[HSE06 ΔSCF on r2SCAN+rVV10 geometries] bare α-Al2O3(0001), surface Al atom (bonded to 3 O, and to N of the adsorbate; 0.1 Å above the adsorbate-free surface's top heavy atom) beside intact adsorbed NF3, coverage 0.73 per nm² (remark: its lab check passed, but had no case like this; its calibration, in a metal, may not carry over; at best metastable, as a reacted form is lower): core-level Al 2p3/2 binding energy (from the vacuum level of the adsorbate-free surface, calibrated to one measured line) = 78.81 eV
[r2SCAN ΔSCF on r2SCAN+rVV10 geometries] clean NiAl(110), surface Al atom (bonded to 6 Ni and 4 Al, and to Ni of the adsorbate; level with the adsorbate-free surface's top heavy atom) beside reacted Ni(CO)4 (split into C3NiO3 (on Al and Ni) and CO (on Ni)), coverage 1.08 per nm² (remark: its lab check passed, but had no case like this; its calibration, in a metal, may not carry over; other products may be lower): core-level Al 2p3/2 binding energy (from the Fermi level, calibrated to one measured line) = 72.41 eV
[HSE06 ΔSCF on r2SCAN+rVV10 geometries] α-cristobalite SiO2(101) with 4.9 single silanols per nm², Al atom (in CH3AlCl; bonded to C and Cl, and to 2 O of the surface) of the adsorbed product of the step O-H* + AlMe2Cl → O-AlMeCl* + CH4, coverage 0.61 per nm² (remark: its lab check passed, but had no case like this; its calibration, in a metal, may not carry over; the product may have lower forms): core-level Al 2p3/2 binding energy (from the vacuum level of the adsorbate-free surface, calibrated to one measured line) = 80.00 eV
[HSE06 ΔSCF on r2SCAN+rVV10 geometries] clean AlN(10-10), surface Al atom (bonded to 3 N, and to F of the adsorbate; 0.1 Å above the adsorbate-free surface's top heavy atom; Al-N 1.84 to 1.92 Å, Al-adsorbate F 1.68 Å) beside reacted SF6 (split into F3S (on N) and 3 × F (on Al)), coverage 1.08 per nm² (remark: its lab check passed, but had no case like this; its calibration, in a metal, may not carry over; other products may be lower): core-level Al 2p3/2 binding energy (from the vacuum level of the adsorbate-free surface, calibrated to one measured line) = 77.41 eV
[RPBE ΔSCF on r2SCAN+rVV10 geometries] clean RuAl(110), surface Al atom (bonded to 6 Ru and 3 Al, and to C and Mo of the adsorbate; 0.1 Å below the adsorbate-free surface's top heavy atom) beside reacted Mo(CO)6 (split into C5MoO5 (on Al and Ru) and CO (on Al and Ru)), coverage 1.00 per nm² (remark: its lab check passed, but had no case like this; its calibration, in a metal, may not carry over; other products may be lower): core-level Al 2p3/2 binding energy (from the Fermi level, calibrated to one measured line) = 72.38 eV
[r2SCAN ΔSCF on r2SCAN+rVV10 geometries] Al(111) (clean surface), surface Al atom (bonded to 9 Al, and to Si of the adsorbate; 0.2 Å above the adsorbate-free surface's top heavy atom) beside reacted SiH2Cl2 (split into ClH2Si (on Al) and Cl (on Al)), coverage 0.91 per nm² (remark: its lab check passed, but had no case like this; other products may be lower): core-level Al 2p3/2 binding energy (from the Fermi level, calibrated to one measured line) = 72.48 eV, core-level Al 2p3/2 binding-energy shift (relative to the substrate's own line) = -0.17 eV, initial-state part of the Al 2p3/2 shift (relative to the substrate's own line) = -0.19 eV, final-state (screening) part of the Al 2p3/2 shift (relative to the substrate's own line) = 0.02 eV